Rh2MnPb [Fm-3m] by DFT (r2SCAN) → G 51.3 GPa, tensile modulus 140 GPa, Poisson's ratio 0.36, mass density 12.1 g cm⁻³, K 168 GPa, universal anisotropic index 2.1